Q: What does DD-r2SCANH give for AuCuGa2O4 (P-6m2)?
A: The calculated direct band gap is 3.587 eV.